Simulation summary

r²SCAN+U predicts that CrLiMn₃O₈ (R3m) has a net spin moment of 0.92 μB/atom.